Computed values

## Sm(IO3)3·2H2O in P-1
r2SCAN+rVV10 results
elastic constant (C11): 93.9 GPa
elastic constant (C12): 18.4 GPa
elastic constant (C13): 19.3 GPa
elastic constant (C22): 49.5 GPa
elastic constant (C23): 9.0 GPa
elastic constant (C33): 64.3 GPa

## Au<sub>4</sub>SiSb in P-1
r2SCAN meta-GGA results
resistivity times mean free path along worst axis: 30.7 ×10⁻¹⁶ Ω m²

## Y2(SO4)3 in R-3c
r2SCAN meta-GGA results
electron density of states mass: 13 m_e
effective density of conduction states at 300 K: 1.1e+21 per cm³
distance to the next conduction band: 0.00 eV
hole mass: 9.3 m_e
hole density of states mass: 9.1 m_e
effective density of valence states at 300 K: 6.9e+20 per cm³

## BaCdO<sub>2</sub> in Pnma
r2SCAN meta-GGA results
elastic constant (C44): 37.6 GPa
elastic constant (C55): 33.9 GPa
elastic constant (C66): 38.3 GPa